- tetragonal Ba4Hf3O10 (space group I4/mmm), wavelength: 355, thickness: 2000, diameter: 50, bias: 3, gap: HSE06, bands: hse06: HSE06, with r2SCAN's spin-orbit correction theoretical band gap energy E_g of the photodiode material 5.15 eV
- monoclinic Cu2ZrSe3 (space group C2/m), wavelength: 940, thickness: 600, diameter: 5, bias: 1.2, gap: HSE06, bands: hse06, shift: -0.08: HSE06, with r2SCAN's spin-orbit correction and a shift set by hand (remark: with an input set by hand) theoretical band gap energy E_g of the photodiode material 0.88 eV